Simulation summary

1. MgTcSb (P4/nmm): a learned potential, Reuss's bound at 300 K, on a structure that the potential relaxed and DFT didn't Reuss bulk modulus at 300 K from a machine-learning interatomic potential 92.5 GPa
2. BaAg2Cu2S3 (Cmcm): a learned potential, Reuss's bound at 300 K, on a structure that the potential relaxed and DFT didn't Reuss bulk modulus at 300 K from a machine-learning interatomic potential 54.3 GPa
3. Mo2P3 (P63/mmc): a learned potential, Reuss's bound at 300 K, on a structure that the potential relaxed and DFT didn't Reuss bulk modulus at 300 K from a machine-learning interatomic potential 169 GPa